{"compound": "monoclinic Al12Co2Ni intermetallic", "space_group": "C2/m", "method": "EAM (force field)", "remark": "doubtful: it relaxed to a cell whose proportions differ from the given one's by over 8%", "volume [Å³/atom]": 15.0}
{"compound": "orthorhombic Au2Se4SiZn", "space_group": "Pmn2_1", "method": "r2SCAN meta-GGA", "volume [Å³/atom]": 24.4}